DFT results

1. CH3C(C)CHC(CH2)CH2* dissociation to CH3C(C)CC(CH2)CH2* + H* at the (10-15) surface of ruthenium: harmonic transition-state theory on rev-vdW-DF2 (remark: this method missed its lab check on barriers) base-10 logarithm of the forward reaction rate constant in s⁻¹ at 200 °C 7.6, base-10 logarithm of the forward reaction rate constant in s⁻¹ at 300 °C 8.7, base-10 logarithm of the forward reaction rate constant in s⁻¹ at 400 °C 9.5, log10 of the reverse rate coefficient in s⁻¹ per surface site at 300 °C, for unit coverages of the reacting species 7.4
2. the reaction Mo((CH3)3CN)2(N(CH3)2)2* → Mo((CH3)3CN)2(CH3NCH2)(N(CH3)2)* + H* on Mo(110) precovered with 1.1 (CH3)3CN per nm², 1.75 nm² cell: harmonic transition-state theory on r2SCAN+rVV10//rev-vdW-DF2 (remark: the same calculation in rev-vdW-DF2 missed its lab check on clean surfaces' barriers; an adsorbed state may be short-lived; may be too fast, as any rise to the separated fragments isn't counted) base-10 logarithm of the forward reaction rate constant in s⁻¹ at 200 °C 9.8, base-10 logarithm of the forward reaction rate constant in s⁻¹ at 300 °C 10.4, base-10 logarithm of the forward reaction rate constant in s⁻¹ at 400 °C 10.8